We ran DFT-r2SCAN on BaEuAg2S2F2 in P4mm, #99 and found that its volume is 20 Å³ per atom.

We ran DFT-r2SCAN on MnWN2 in Pbcm, #57 and found that its volume is 10 Å³ per atom.

When Sr2BiInS5 in Cmc21, #36 is calculated with r²SCAN+rVV10, the volume is 25 Å³ per atom.

When C12H15NO5S in P21 is calculated with r²SCAN+rVV10, the volume is 9 Å³ per atom.

When HgZnTe2 in R3m is calculated with r²SCAN+rVV10, the volume is 31 Å³ per atom.

When Cs2Ag3CeF12 in C2, #5 is calculated with DFT-r2SCAN, the volume is 21 Å³ per atom.

We ran r²SCAN+U on CrPaGe2O8 in I-4m2, #119 and found that its volume is 12 Å³ per atom.

When Co2PaReO8 in Cmmm, #65 is calculated with r²SCAN+U, the volume is 12 Å³ per atom.

When Ca2Mg2As3 in C2/m, #12 is calculated with DFT-r2SCAN, the volume is 24 Å³ per atom.

We ran DFT-r2SCAN on Ba2Au7Sb in P-4m2, #115 and found that its volume is 25 Å³ per atom.

We ran DFT-r2SCAN on Cs2Li2PuO6 in R-3m, #166 and found that its volume is 17 Å³ per atom.

We ran DFT-r2SCAN on Sc2Rh3Si5 in Ibam and found that its volume is 15 Å³ per atom.